DFT results

PBEsol+DMFT predicts that silver at the nickel position (site 1 of 3) in CrNi7 [No. 187] (1 in 21) has a highest long-lived on-site d-electron moment in the paramagnetic (PM) phase of 2.199 μ_B and a largest instantaneous d-electron local moment of 2.917 μ_B.
PBEsol+DMFT predicts that zinc at the magnesium position in MgNi4Sb [No. 216] (1 in 4) has a highest long-lived on-site d-electron moment in the paramagnetic (PM) phase of 0.142 μ_B and a largest instantaneous d-electron local moment of 0.988 μ_B.
PBEsol+DMFT predicts that gallium at the platinum position (next to 8 Co and 4 Pt) in Co4Pt5 [No. 139] (1 in 15) has a highest long-lived on-site d-electron moment in the paramagnetic (PM) phase of 1.323 μ_B and a largest instantaneous d-electron local moment of 1.823 μ_B.
PBEsol+DMFT gives a neutral missing oxygen atom (next to 3 Cd and 1 Cu) in CuCd6InO8 [No. 111] (32-atom cell) a highest long-lived on-site d-electron moment in the paramagnetic (PM) phase of 0.000 μ_B and a largest instantaneous d-electron local moment of 0.138 μ_B.
PBEsol+DMFT gives a neutral missing tantalum atom (next to 4 Pd, 6 Ta and 4 W) in Ta5W4Pd [No. 123] (40-atom cell) a highest long-lived on-site d-electron moment in the paramagnetic (PM) phase of 0.005 μ_B and a largest instantaneous d-electron local moment of 0.832 μ_B.
PBEsol+DMFT predicts that Li substituting for Fe (15-fold site) in Fe5Si3 [P63/mcm] (1 in 20) has a highest long-lived on-site d-electron moment in the paramagnetic (PM) phase of 1.013 μ_B and a largest instantaneous d-electron local moment of 1.953 μ_B.
PBEsol+DMFT gives nickel at the tin position in LiNbO3-type ZnSnO3 (1 in 8) a highest long-lived on-site d-electron moment in the paramagnetic (PM) phase of 0.031 μ_B and a largest instantaneous d-electron local moment of 1.203 μ_B.
PBEsol+DMFT gives B2 NiAl [Pm-3m] a highest long-lived on-site d-electron moment in the paramagnetic (PM) phase of 0.039 μ_B and a largest instantaneous d-electron local moment of 0.929 μ_B.
PBEsol+DMFT predicts that the (101) surface of Ta5Fe [P4/mmm] (12.1 Å film) has a highest long-lived on-site d-electron moment in the paramagnetic (PM) phase of 0.442 μ_B, a largest instantaneous d-electron local moment of 1.831 μ_B and a quasiparticle mass renormalisation of 1.165.
PBEsol+DMFT predicts that the (110) surface of HfMnIrRh [F-43m] (8.9 Å film) has a highest long-lived on-site d-electron moment in the paramagnetic (PM) phase of 4.038 μ_B and a largest instantaneous d-electron local moment of 4.126 μ_B.
PBEsol+DMFT predicts that ZrWMoN2 [No. 9] has a highest long-lived on-site d-electron moment in the paramagnetic (PM) phase of 0.090 μ_B, a largest instantaneous d-electron local moment of 1.717 μ_B and a quasiparticle mass renormalisation of 1.053.
PBEsol+DMFT gives YHfCo4 [No. 216] a highest long-lived on-site d-electron moment in the paramagnetic (PM) phase of 0.320 μ_B and a largest instantaneous d-electron local moment of 1.498 μ_B.
PBEsol+DMFT predicts that a neutral missing molybdenum atom in NbMoO4 [No. 119] (30-atom cell) has a highest long-lived on-site d-electron moment in the paramagnetic (PM) phase of 0.548 μ_B and a largest instantaneous d-electron local moment of 1.689 μ_B.
PBEsol+DMFT gives the (0001) surface of Fe3Si [P63/mmc] (6.1 Å film) a highest long-lived on-site d-electron moment in the paramagnetic (PM) phase of 1.445 μ_B, a largest instantaneous d-electron local moment of 2.179 μ_B and a quasiparticle mass renormalisation of 3.113.
PBEsol+DMFT gives a neutral missing germanium atom in Nb2Mn3Ge [No. 166] (24-atom cell) a highest long-lived on-site d-electron moment in the paramagnetic (PM) phase of 1.857 μ_B and a largest instantaneous d-electron local moment of 2.673 μ_B.
PBEsol+DMFT predicts that Ca2MnO3 [No. 164] has a highest long-lived on-site d-electron moment in the paramagnetic (PM) phase of 4.866 μ_B and a largest instantaneous d-electron local moment of 4.880 μ_B.
PBEsol+DMFT predicts that the (110) facet of CsCl-type RhZn (6.3 Å film) has a highest long-lived on-site d-electron moment in the paramagnetic (PM) phase of 0.137 μ_B, a largest instantaneous d-electron local moment of 1.089 μ_B and a quasiparticle mass renormalisation of 1.261.
PBEsol+DMFT gives indium at the aluminum position in MnAl [No. 123] (1 in 16) a highest long-lived on-site d-electron moment in the paramagnetic (PM) phase of 2.343 μ_B and a largest instantaneous d-electron local moment of 2.814 μ_B.
PBEsol+DMFT predicts that Ti2MnFe [No. 225] has a highest long-lived on-site d-electron moment in the paramagnetic (PM) phase of 0.391 μ_B and a largest instantaneous d-electron local moment of 1.908 μ_B.
PBEsol+DMFT predicts that a neutral missing rhodium atom (site 2 of 5) in CrFeRh14 [No. 123] (32-atom cell) has a highest long-lived on-site d-electron moment in the paramagnetic (PM) phase of 2.443 μ_B and a largest instantaneous d-electron local moment of 2.771 μ_B.
PBEsol+DMFT predicts that the (110) facet of Ti2CrCo [No. 123] (4.2 Å film) has a highest long-lived on-site d-electron moment in the paramagnetic (PM) phase of 0.598 μ_B, a largest instantaneous d-electron local moment of 2.136 μ_B and a quasiparticle mass renormalisation of 1.395.
PBEsol+DMFT gives a neutral missing copper atom in Ni5Cu4 [No. 139] (27-atom cell) a highest long-lived on-site d-electron moment in the paramagnetic (PM) phase of 0.391 μ_B and a largest instantaneous d-electron local moment of 1.029 μ_B.
PBEsol+DMFT predicts that vanadium at the copper position in wurtzstannite Cu2ZnGeS4 (1 in 8) has a highest long-lived on-site d-electron moment in the paramagnetic (PM) phase of 3.633 μ_B and a largest instantaneous d-electron local moment of 3.734 μ_B.
PBEsol+DMFT gives PdAu5InSb [No. 38] a highest long-lived on-site d-electron moment in the paramagnetic (PM) phase of 0.010 μ_B, a largest instantaneous d-electron local moment of 0.628 μ_B and a quasiparticle mass renormalisation of 1.004.